| Crystal | Symmetry | Case | Method | S (300 K, doping 1e+19 cm⁻³) [uV/K] |
|---|---|---|---|---|
| Nb2PdS6 | C2/m | hole-type charge carriers | HSE06 with spin–orbit coupling | 7 |